First-principles data

CH2CHCHCH2O on Ru(0001) by RPBE//rev-vdW-DF2 (remark: the same calculation in rev-vdW-DF2 missed its lab check) → formation energy w.r.t. CH4(g) + H2O(g) + H2(g) 4.72 eV
gaseous SnH3(tBu), name: (tert-butyl)trihydridotin by B2GP-PLYP-D3(BJ)//ωB97X-D3(BJ) (remark: not checked against measurements) → VIE 9.18 eV, AIE 8.22 eV
single interstitial K atom in a-Al2O3, total charge +1, sample mean over the set of cells by PBEsol on r²SCAN geometries (remark: not checked against measurements; a learned potential made the glass; a lower path may be missing) → energy barrier to migrate 10 Å from the most stable site 3.72 eV
gaseous YCp, name: (cyclopentadienyl)yttrium by B2GP-PLYP-D3(BJ)//ωB97X-D3(BJ) (remark: not checked against measurements) → first VDE of the corresponding monoanion 0.27 eV
B–O bond rupture in the monoanion [BF(OH)2-OH]⁻ on reaction with HF in aqueous medium, 3 extra explicit H2O, [etchant] = 1 M, dissociative mechanism by ωB97M-V/SMD//B3LYP-D4 (remark: this method missed its lab check) → gas-phase electronic contribution to the activation free energy at 25 °C 57.7 kJ/mol, solvation contribution to the Gibbs free energy of activation (implicit solvent, 25 °C) -35.1 kJ/mol, vibrational zero-point term in the activation Gibbs energy at T = 25 °C -0.4 kJ/mol, thermal enthalpy correction to ΔG‡ (excluding ZPE) at 25 °C -3.4 kJ/mol, entropy correction (-TΔS) to the Gibbs activation energy at 25 °C 13.0 kJ/mol
wurtzite AlN (P63mc, hexagonal), interstitial iron, orientation-averaged, defect charge +1, spin moment 3 μB, concentration 1·10²⁰ cm⁻³, neglecting scattering by free electrons and holes by r²SCAN + T-matrix and Boltzmann transport (remark: this method missed its lab check on dopants that give free carriers; the defect's scattering is probably a little low; leaves out scattering by the defect's spin or reorientation) → relative reduction in κph (300 K) 57 %, 1/κ_defective − 1/κ_pristine at 300 K 3.9 m K/kW
a single Ru adatom on Cu(110) under 1.5% of biaxial tension by r²SCAN+rVV10 (remark: this method missed its lab check on metal adatoms; one such structure, met by chance) → adsorption energy from the isolated gas-phase atom, surface-incorporated or rearranged configuration -4.676 eV
amorphous phase of InGaZnO4 (270 K/ps quench), O atom (bonded to 2 In and 1 Ga; 2.83 Å from the defect) at interstitial H (charge -1; as H on metal; nearest metals Zn at 1.7 Å, In at 1.8 Å, Zn at 2.9 Å, Ga at 3.2 Å and In at 3.4 Å) by HSE06 on r²SCAN geometries (remark: such values missed their lab check; a learned potential made the glass; usually not the lowest form at this charge; includes a lasting rearrangement of the glass) → oxygen-17 quadrupolar coupling C_Q 4.72 MHz
zinc blende BN, arsenic substituting for boron, charge state +1, 1 unpaired electron, free-carrier scattering neglected, defect concentration 1 × 10²⁰ cm⁻³ by HSE06 (partly with r²SCAN force constants) + T-matrix and Boltzmann transport (remark: the same calculation in r2SCAN missed its lab check on dopants that give free carriers; leaves out scattering by the defect's spin or reorientation; from a small supercell, whose images affect the defect strongly) → phonon thermal conductivity at 300 K with the defect's mass mismatch but unchanged force constants 376 W/(m K)
amorphous Ga-Zn mixed oxide with a molar Ga-to-Zn ratio of 1:5, Zn atom (neighbours O at 1.94, 1.97, 2.01 and 2.08 Å; nearest metal Zn at 2.86 Å; 4.21 Å from the defect) at interstitial H (charge 0; as H on metal; nearest metals Zn at 1.7 Å, Zn at 1.8 Å, Zn at 3.0 Å, Zn at 3.2 Å and Zn at 3.3 Å) by HSE06 on r²SCAN geometries (remark: a learned potential made the glass; this form is never the stable one in HSE06) → integrated s spin density within the atom's PAW sphere -0.002 electrons, atomic p spin population (PAW sphere) 0.000 electrons, d spin density integrated over the atom's PAW sphere 0.005 electrons
missing O atom near the interface of amorphous Al2O3 with amorphous In3GaZn2O8, 0.4 Å into the amorphous In3GaZn2O8 from interface 1, total charge +1, reaction: H in the O vacancy → the vacancy + H on a nearby anion by HSE (remark: one path at one site in one model; not checked against measurements) → forward reaction barrier 1.71 eV, back-reaction barrier, Eb,rev 1.61 eV, reaction energy ΔEr (EFS − EIS) 0.10 eV
aqueous oxidation of the Si-C bond of Si(OH)3-CH2SiH3 (a cluster model of SiC or SiCO) by peracetic acid, 3 additional explicit water molecules, 1 M etchant, stepwise oxidation by B3LYP-D4/C-PCM (remark: this method missed its lab check) → Gibbs free energy increase at 25 °C between the two points that define the ωB97M-V barrier 129.0 kJ/mol